Calculations on Sc6O5 [C2/m, #12] with DFT-LDA yield an electronic DOS in a window of about ±0.4 eV centered on the Fermi energy of 0.488 states/eV per atom.

Calculations on Ca5AuZn4 [P4/mmm, #123] with PBEsol+SOC yield an electronic DOS in a window of about ±0.4 eV centered on the Fermi energy of 0.650 states/eV per atom, a G_VRH of 22.54 GPa, a Hill-averaged Young's modulus of 56.95 GPa, an elastic constant C11 of 61.10 GPa, an elastic constant C12 of 31.29 GPa and an elastic constant C13 of 30.81 GPa.

With optB88-vdW, we obtain for a B atom occupying a C lattice site (B_C) (site 5 of 6) in TiMo3Si2C6 [P3m1, #156] (1 out of 24) (remark: doubtful: the cells may differ in a second way, such as a distortion that only some of them made, so their differences needn't come from the stated change) an electronic DOS in a window of about ±0.4 eV centered on the Fermi energy of 0.423 states/eV per atom.

Calculations on ZrTi3Pt4Si4 [Pm] with optB88-vdW yield an electronic DOS in a window of about ±0.4 eV centered on the Fermi energy of 0.421 states/eV per atom.

With r2SCAN+SOC, we obtain for a neutral missing Y atom (V_Y) in SrMg9Y2 [R-3m, #166] (calculated in a cell of 48 atoms) an electronic DOS in a window of about ±0.4 eV centered on the Fermi energy of 0.732 states/eV per atom.

Calculations on an Ag atom occupying a Cu lattice site (Ag_Cu) in güggenite (MgCu2O3) (1 out of 16) with GGA-PBEsol yield an electronic DOS in a window of about ±0.4 eV centered on the Fermi energy of 0.345 states/eV per atom.

With MVS, we obtain for MnFeCo2 [I-4m2, #119] an electronic DOS in a window of about ±0.4 eV centered on the Fermi energy of 0.885 states/eV per atom, a spin polarization near the Fermi level of -68.33 % and a largest atomic spin magnetic moment of 3.362 μ_B.

Calculations on Ba4Ge2O [P2_1/m, #11] with HSE yield an electronic DOS in a window of about ±0.4 eV centered on the Fermi energy of 0.204 states/eV per atom.

Calculations on Ta3NbRu6 [Amm2, #38] with r²SCAN yield an electronic DOS in a window of about ±0.4 eV centered on the Fermi energy of 0.622 states/eV per atom and a ΔH_mix relative to Ta2Ru3 (I4/mmm) and Nb2Ru3 (I4/mmm) of -0.095 meV/atom.

Calculations on a neutral interstitial H atom (H_i) in Si4Sn3Ge [P-43m, #215] (calculated in a cell of 32 atoms) with DFT-LDA yield an electronic DOS in a window of about ±0.4 eV centered on the Fermi energy of 0.148 states/eV per atom.

Calculations on Co2Ni5Pd [Pm, #6] with GGA-PBEsol yield an electronic DOS in a window of about ±0.4 eV centered on the Fermi energy of 1.312 states/eV per atom, a spin polarization near the Fermi level of -63.67 %, a largest atomic spin magnetic moment of 1.736 μ_B and a ΔH_mix relative to CoNi3 (R-3m) and CoPd3 (R-3m) of 37.13 meV/atom.

Calculations on a neutral missing Ta atom (V_Ta) in TaRhNi4 [F-43m, #216] (calculated in a cell of 24 atoms) with HSE yield an electronic DOS in a window of about ±0.4 eV centered on the Fermi energy of 0.538 states/eV per atom, a spin polarization near the Fermi level of -46.79 %, a net magnetic moment of the simulation cell (spin only) of 9.541 μ_B and a largest atomic spin magnetic moment of 0.656 μ_B.